DFT results

| Formula | Case | Method | Remark | Binding energy of N relative to a free N atom (positive if bound), Fermi level at the VBM of amorphous InGaZnO₄ [eV] |
|---|---|---|---|---|
| V_O + N near the interface of a-SiO₂ on a-InGaZnO₄ (model 2) | 6.6 angstroms inside the InGaZnO₄ (amorphous) from interface 1 | r2SCAN | one site in one model; a nearby site is lower; a lower state of another sort isn't counted; a lower structure may be missing; includes a wider rearrangement of the stack; an unsure charge correction; not checked against measurements | 5.81 |